First-principles data

formula & space group & case & method & remark & result \\
\hline
sodium peroxide (NaO) & Pm-3m, #221 & - & DFT-PBE & - & density of states within about 0.4 eV of the Fermi energy 1.169 states/eV per atom; structural energy difference relative to the P-62m form 460.7 meV per atom \\
L12 Fe$_3$Pt & Pm-3m, #221 & at 6 GPa & MACE-MPA-0 (machine-learned potential) & without LO-TO splitting & highest optical phonon frequency at Γ 227 cm-1 \\